Within VASP (PBEsol with hybrid band edges), MoSe2, doped with 10^19.2 cm⁻³ Nb, grown at 1100 °C with anion share 0.7 (remark: in holes, at the solubility limit) is found to have a log10 of the doping limit per cm³ of 20.77.

Within our DFT code (r2SCAN), tantalum-doped WS₂ with a dopant concentration of 10^20.6 cm⁻³, grown at 950 °C and anion share 0.3 (remark: in holes, at the solubility limit) is found to have a log10 of the doping limit per cm³ of 20.72.